First-principles data

formula	space group	case	theory	remark	result	experimental value
ordered ZnGe0.5Si0.5N2	P2_1	(100) in-plane biaxial strain of +4.5%, no out-of-plane cell relaxation	PBE	-	mean nearest-neighbour (NN) spacing 1.899 Å; shortest Ge nearest-neighbour distance 1.907 Å; longest Ge–X distance (X = first-shell neighbor) 1.928 Å	-
rhombohedral lanthanum gallium oxide	R-3c	-	SevenNet-l3i5 (machine-learned potential)	-	E_form -2.68 eV atom⁻¹	-
Hf2ZrSiO8	R3m	-	r2SCAN+D3(BJ)-ATM	doubtful: it includes the strain energy of another functional's geometry	E_form -3.21 eV atom⁻¹	-
Cu2BiSb	P-6m2	-3% (0001) biaxial strain	PET-OMAD-S (machine-learned potential)	-	energy relative to the unstrained structure 14.85 meV/atom; mean in-plane stress σ_∥ (positive = tensile) -4.073 GPa	-
SbI3	P63	-3.6% uniaxial strain along [11-20], other dimensions held	LDA	doubtful	energy relative to the unstrained structure 7.384 meV/atom; tension-positive uniaxial stress -1.804 GPa	-
W3TeO12	Pmmm	-	MACE-MPA-0 (machine-learned potential)	-	volume 14.3 Å3/atom	-
ordered CdS0.5Se0.5	R-3m	+0.8% (0001) biaxial strain	PBE	doubtful: the average over energy may be far from the value at the Fermi level itself, and can even change the other way	electronic DOS in a window of about ±0.2 eV centered on the Fermi energy 0.112 states/eV per atom	-
Ba2Fe3AgO6	Fmmm	-	PBE+U	-	lattice parameter along the a axis 8.646 Å; b-axis length 11.69 Å; length of lattice vector c 14.92 Å	-
ordered InGa0.5Al0.5O3	R3	-	PBE	-	hole effective mass (harmonic mean over directions) 1.728 m₀; shear modulus (VRH average) 79.18 GPa; aggregate Young's modulus Y (VRH) 204.3 GPa; elastic constant C11 320.2 GPa; elastic constant C12 142.2 GPa	-
wurtzite magnesium monoxide	P6_3mc	+2% (11-20) biaxial strain	rigid-ion Morse (force field)	-	energy relative to the unstrained structure 3.570 meV/atom; mean in-plane stress σ_∥ (positive = tensile) 2.528 GPa	-
NbMo2ReS8	P-6m2	-1.5% (0001) biaxial strain	LDA	-	net spin moment 0.00 Bohr magnetons per atom	-
ordered Ga0.5Al0.5N	P3m1	-	PBE	-	bulk modulus B 180 GPa	-
germanium(II) selenide	-	freestanding sheet, biaxial in-plane strain ε = +1%	PW91	-	frequency of the lowest Γ-point optical mode (negative values denote imaginary frequencies) 68.84 cm^-1	-
NiGe2	Cmce	-1% biaxial strain in the (001) plane	vdW-DF-cx	-	volume 14.8 Å3/atom	-
ordered Sr0.5Ca0.5TiO3	Cmmm	-2% (001) biaxial strain	r2SCAN	-	mean in-plane stress σ_∥ (positive = tensile) -6.865 GPa	-
bismuth(III) iodide	-	freestanding sheet	PBE	-	calculated E_g (direct) 2.688 eV	-
ordered In0.25Ga0.75Te0.25Se0.75	P3m1	-	PBE+D3(BJ)	-	bulk modulus B 28 GPa	-
AlGa5Se6	-	freestanding sheet, biaxial in-plane strain ε = +1.5%	PBEsol	doubtful	EA 4.19 eV	-
Pb5TiV4O15	Cmm2	-	r2SCAN	-	maximum local spin moment 1.000 Bohr magnetons	-
B1 silver monochloride	-	+1% (001) biaxial strain	LDA	-	static dielectric constant ε_0 11.9	unstrained AgCl (Fm-3m): static permittivity = 11.2 (298 K, at 1 MHz)
HgSnAsBi	R3m	under an applied pressure of 4 GPa	PBE	-	lattice parameter along the a axis 4.426 Å; length of lattice vector c 22.82 Å; crystal density 7.762 g/cc; mean nearest-neighbour (NN) spacing 2.685 Å; shortest Sn nearest-neighbour distance 2.723 Å; longest Sn–X distance (X = first-shell neighbor) 2.875 Å	-
HfNb4C2N3	R3m	under an applied pressure of 16 GPa	r2SCAN	-	volume 10.6 Å3/atom	-
ordered Sn0.5Ge0.5	I-4m2	-	GFN1-xTB (tight binding)	-	frequency of the lowest Γ-point optical mode (negative values denote imaginary frequencies) 24.63 cm^-1	-
Zr2Ti2CoPt	C2/m	-	EAM (force field)	-	shear modulus (VRH average) 47.16 GPa; aggregate Young's modulus Y (VRH) 127.2 GPa	-
Y2Co12As7	P-6	-	PBE	-	volume 13.4 Å3/atom	-
Pt3NiGe2Si2	Pm	-	PBEsol	doubtful: it includes the strain energy of another functional's geometry	E_form -0.57 eV atom⁻¹	-
Ba2SrTi3O9	P-3m1	-	rigid-ion Morse (force field)	-	shear modulus (VRH average) 89.54 GPa; aggregate Young's modulus Y (VRH) 227.3 GPa; elastic constant C11 311.2 GPa; elastic constant C12 104.1 GPa; elastic constant C13 78.64 GPa; elastic constant C33 335.0 GPa	-
TiSnS4	Imma	uniaxial strain ∥ [001]: +1%	PBE	-	longest Sn–X distance (X = first-shell neighbor) 2.645 Å; average Poisson strain -0.280 %	-
A15 Nb3Pt	Pm-3n	at 2 GPa	PBEsol	-	electronic DOS in a window of about ±0.2 eV centered on the Fermi energy 1.196 states/eV per atom	-
W2CoNi	P4/mmm	-	LAK	not the ground state; doubtful: it includes the strain energy of another functional's geometry	E_form 0.39 eV atom⁻¹	-
gold sesquioxide	Fdd2	-	r2SCAN	doubtful: it includes the strain energy of another functional's geometry	E_form -0.17 eV atom⁻¹	formation enthalpy = -12.98 kJ/mol (298 K)
SiGe11	P3m1	under uniaxial strain of +1.5% in the [11-20] direction, other dimensions fixed	PET-OMat-S (machine-learned potential)	-	energy relative to the unstrained structure 1.817 meV/atom; tension-positive uniaxial stress 1.635 GPa	-